{"compound": "trigonal GaSb2Y", "space_group": "P3m1", "method": "RPBE", "calculated smallest direct gap [eV]": 0.350}
{"compound": "tetragonal Co2Cu3Ni3", "space_group": "P4mm", "method": "EAM (force field)", "volume [Å³/atom]": 11}
{"compound": "tetragonal BrClI4K2Sn", "space_group": "I4mm", "method": "DFT-r2SCAN", "mean electron effective mass [m_e]": 0.29}
{"compound": "rhombohedral AsGa7P6", "space_group": "R3m", "method": "DFT-PBE", "lattice constant a [Å]": 3.918, "lattice constant c [Å]": 67.17, "density [g/cm³]": 4.178, "mean distance to the nearest neighbour [Å]": 2.389}
{"compound": "monoclinic ordered Sn0.5Si0.5O2", "space_group": "P2_1", "system": "+3.6% [100] uniaxial strain", "method": "DFT-PBEsol", "volume [Å³/atom]": 15}
{"compound": "hexagonal GaNi3Zr2", "space_group": "P6_3/mmc", "method": "DFT-PBE", "formation energy [eV/atom]": -0.5}
{"compound": "molybdenum(IV) sulfide (MoS2)", "system": "two-dimensional structure, isotropic in-plane strain of -1.2%", "method": "HSE06@PBE", "calculated smallest direct gap [eV]": 2.323}
{"compound": "InAl3As4", "space_group": "P-43m", "method": "DFT-PBEsol", "mean electron effective mass [m_e]": 0.08}